Calculated properties

DFT (r2SCAN) run on BaSr4Ca4 [I4/mmm], neutral Ba-on-Ca antisite, 27-atom cell finished: N(E) within ~0.4 eV of E_F = 1.238 states/eV per atom